Simulation summary

Ca4SbBr5 (space group C2/m, monoclinic), uniaxially strained by +3% along [010] | HSE06 | CBM effective mass: 0.49 m_e